When tetragonal CuBO2(110) (I-42d) (12.2 Å thick) is calculated with DFT-PBEsol, the E_vac − E_VBM is 4.81 eV.
When the (010) surface of AgCuGeSe3 (Cc) (12.1 Å film) is calculated with DFT (r2SCAN), the E_vac − E_VBM is 5.17 eV.
When the (100) surface of SrBe2N2 (I4/mcm) (5.6 Å film) is calculated with DFT (r2SCAN), the E_vac − E_VBM is 4.30 eV.
When trigonal Ti2SnO6(10-10) (P-31m) (13.0 Å thick) is calculated with optPBE-vdW, the E_vac − E_VBM is 6.75 eV.
When orthorhombic ZnAlNO(100) (Pca2_1) (11.0 Å thick) is calculated with OFR2, the E_vac − E_VBM is 5.42 eV.
We ran DFT-PBEsol on orthorhombic GaAl2PAs2(100) (Immm) (3.6 Å thick) and found that its E_vac − E_VBM is 4.88 eV.
We ran DFT (r2SCAN) on a neutral Te vacancy (V_Te) (next to 3 Bi and 3 Sb) in a sheet of BiSbTe3 (20 atoms per supercell) (remark: doubtful) and found that its E_vac − E_VBM is 4.85 eV.
When the (11-20) surface plane of rhombohedral BaTiF6 (barium fluorotitanate) (R-3m) (7.4 Å thick) is calculated with vdW-DF3-opt2, the E_vac − E_VBM is 9.40 eV.
When tetragonal Fr2HgF2Cl2(100) (I4/mmm) (5.0 Å thick) is calculated with DFT-PBEsol, the E_vac − E_VBM is 5.68 eV.
We ran hybrid DFT (HSE06) on tetragonal Mg2Zn3S4Se(100) (I-4m2) (5.8 Å thick) and found that its E_vac − E_VBM is 6.35 eV.
When trigonal YAgS2(11-20) (P3m1) (4.0 Å thick) is calculated with DFT-PBEsol, the E_vac − E_VBM is 5.53 eV.
When a two-dimensional (2D) nanosheet of ZrTeS4 is calculated with DFT (LDA), the E_vac − E_VBM is 6.33 eV.